DFT results

Crystal & Symmetry & Functional & Transverse speed of sound in a polycrystal [km/s] & Elastic Debye temperature [K] \\
\hline
orthorhombic ZnCd2SeTe2 & Imm2 & PBEsol & 1.706 & 183.7 \\
monoclinic Pt10TaHf & C2/m & MACE-MPA-0 (machine-learned potential) & 2.038 & 270.7 \\
orthorhombic TiAg2Cs2S4 & C222 & PBEsol & 1.891 & 209.3 \\
Sr3CaRh4Sn4 & I4mm & SevenNet-l3i5 (machine-learned potential) & 0.985 & 110.7 \\
orthorhombic ordered NbNiSi0.5Ge0.5 & Imma & MACE-MPA-0 (machine-learned potential) & 3.236 & 445.4 \\
orthorhombic Mo3CrV6 & Amm2 & PET-OMat-S (machine-learned potential) & 2.128 & 299.2 \\
Sc4Ag4AlIn3 & Imm2 & PET-OMat-S (machine-learned potential) & 2.331 & 282.1 \\
orthorhombic ZnRh2Ti & Pmmm & PBEsol & 2.870 & 400.2 \\
monoclinic In3TlK2Br6 & C2 & PET-OMat-S (machine-learned potential) & 1.246 & 123.7 \\
monoclinic Pt2SnTiS7Te & Cm & MACE-MPA-0+D3(BJ) (machine-learned potential) & 1.907 & 231.2 \\
Na2InScSeS3 & Pm & PBEsol & 2.806 & 336.3 \\
triclinic ordered TaAs1.25P0.75 & P1 & PBEsol & 3.366 & 432.1 \\
In2Ga2SbAs3 & Cm & PET-OMat-S (machine-learned potential) & 2.311 & 251.4 \\
rhombohedral Ga6Ru2CaLi3 & R3m & PET-OMat-S (machine-learned potential) & 2.670 & 342.5 \\
RbFeTe2 & C2/c & PBEsol & 1.194 & 124.3 \\
Ta2PtPd & Cmmm & HSE06 & 2.502 & 330.5 \\